Task: estimate the hybrid DFT (HSE06) result for orthorhombic Nb4V2Si5 (Ibam, #72) (r2SCAN cell and atomic positions, with b > a > c).
Answer: G/A (ballistic) across (001) 0.419 ×10¹⁵ S/m², G/A (ballistic) across (100) 0.379 ×10¹⁵ S/m², G/A (ballistic) across (010) 0.263 ×10¹⁵ S/m², G/A (ballistic) across (110) 0.366 ×10¹⁵ S/m², G/A (ballistic) across (101) 0.431 ×10¹⁵ S/m² and G/A (ballistic) across (011) 0.415 ×10¹⁵ S/m²

Q: What does r2SCAN + SOC give for ReSi (P213) (r2SCAN structure)?
A: The G/A (ballistic) across (001) is 0.549 ×10¹⁵ S/m², the G/A (ballistic) across (110) is 0.537 ×10¹⁵ S/m² and the G/A (ballistic) across (111) is 0.539 ×10¹⁵ S/m².